{"compound": "Sc2ZrN2 (11-20) surface", "space_group": "R-3m, #166", "system": "film thickness 9.6 Å", "method": "r2SCAN", "DOS within ~0.2 eV of EF [states/eV per atom]": 0.575}
{"compound": "NbW2S3Te3", "space_group": "Cm", "system": "sheet, 3 layers", "method": "TASK", "DOS within ~0.2 eV of EF [states/eV per atom]": 0.368}
{"compound": "MgSc4C2S (11-20) surface", "space_group": "P-6m2, #187", "system": "film thickness 5.0 Å", "method": "PBEsol", "DOS within ~0.2 eV of EF [states/eV per atom]": 0.763}
{"compound": "Sr3Cu2Ge3 (110) surface", "space_group": "Cmcm, #63", "system": "film thickness 7.9 Å", "method": "WC", "DOS within ~0.2 eV of EF [states/eV per atom]": 0.783}
{"compound": "NbNi2 (001) surface", "space_group": "I4/mmm, #139", "system": "film thickness 15.6 Å", "method": "r2SCAN", "remark": "doubtful: the average over energy may be far from the value at the Fermi level itself, and can even change the other way", "DOS within ~0.2 eV of EF [states/eV per atom]": 0.677}
{"compound": "NiAuSnSb", "space_group": "P3m1", "method": "HSE06", "DOS within ~0.2 eV of EF [states/eV per atom]": 0.340, "average Fermi velocity [10⁵ m/s]": 8.861}
{"compound": "HfTiTaPd", "space_group": "P4mm", "system": "(110) surface, 4.6 Å film", "method": "mBEEF", "DOS within ~0.2 eV of EF [states/eV per atom]": 1.181}
{"compound": "Y2Cu2Ga (010) surface", "space_group": "C2/c, #15", "system": "film thickness 10.8 Å", "method": "HSE06", "DOS within ~0.2 eV of EF [states/eV per atom]": 0.566}
{"compound": "Sc3Au2Ga4 (001) surface", "space_group": "C2/m, #12", "system": "film thickness 14.6 Å", "method": "rev-vdW-DF2", "DOS within ~0.2 eV of EF [states/eV per atom]": 0.501}
{"compound": "V3Cu", "space_group": "Cmmm, #65", "method": "r²SCAN+D3(BJ)", "DOS within ~0.2 eV of EF [states/eV per atom]": 0.858, "average Fermi velocity [10⁵ m/s]": 3.495}
{"compound": "TaNb2Mo3 (010) surface", "space_group": "Amm2, #38", "system": "film thickness 9.6 Å", "method": "r²SCAN+SOC", "DOS within ~0.2 eV of EF [states/eV per atom]": 0.971}
{"compound": "MgYTl", "space_group": "P-62m, #189", "method": "r2SCAN", "DOS within ~0.2 eV of EF [states/eV per atom]": 0.174}